Simulation summary

[r²SCAN on r²SCAN+rVV10 geometries] bare amorphous Al2O3, O atom (in C2H5O; bonded to C, and to Al of the surface; accepting an H bond from O) of reacted EtOH (split into C2H5O (on Al) and H (on O)), coverage 0.90 per nm² (remark: one small patch, and a learned potential made the glass; other products may be lower): ground-state partial charge on O from Bader analysis = -1.37 e, Bader charge of O with the core hole (hole charge included) = -0.77 e, increase in the adsorbate's Bader electron population with the core hole (an overestimate of the charge transfer) = 0.17
[r²SCAN on r²SCAN+rVV10 geometries] monoclinic HfO2(-111) hydroxylated to 2.3 bridged and 2.3 terminal OH groups/nm², O atom (bonded to C and Ti; one of 2 alike) of intact adsorbed Ti(OiPr)4, coverage 0.57 per nm²: ground-state partial charge on O from Bader analysis = -1.14 e, Bader charge of O with the core hole (hole charge included) = -0.70 e, increase in the adsorbate's Bader electron population with the core hole (an overestimate of the charge transfer) = 0.20
[r²SCAN on r²SCAN+rVV10 geometries] OH-terminated α-cristobalite SiO2(101) bearing 4.9 single Si–OH groups per square nanometer, O atom (in C3H9O4Si; bonded to O and C; accepting an H bond from O) of the adsorbed product of the step O-SiMe2(OMe)* + O3 → O-SiMe(OMe)(OOOMe)* (earlier: SiMe2(OMe)2 binds at O-H and loses OMe as MeOH), coverage 0.61 per nm² (remark: the product may have lower forms): ground-state partial charge on O from Bader analysis = -0.57 e, Bader charge of O with the core hole (hole charge included) = -0.32 e, increase in the adsorbate's Bader electron population with the core hole (an overestimate of the charge transfer) = 0.08
[r2SCAN meta-GGA] Hf1 O4 Zr1 in Pc, Sr–Sr complex (SrHf–SrHf), polar orthorhombic phase, Hf and Zr in alternate (001) planes, charge -2: Bader charge on a single O atom at 4.0 Å from the defect centre = -1.33 e, mean Bader charge per atom for 2 O atoms lying 4.2 Å from the defect center = -1.34 e
[r²SCAN on r²SCAN+rVV10 geometries] (-111)-oriented monoclinic ZrO2 after surface hydroxylation (4.5 × 10¹⁴ OH/cm² in bridging sites), surface O atom (bonded to H and Zr, and to Hf of the adsorbate; 0.3 Å above the adsorbate-free surface's top heavy atom) beside intact adsorbed Hf(NEtMe)4, coverage 0.75 per nm² (remark: at best metastable, as a reacted form is lower; a bond of the surface opens): ground-state partial charge on O from Bader analysis = -1.29 e, Bader charge of O with the core hole (hole charge included) = -0.85 e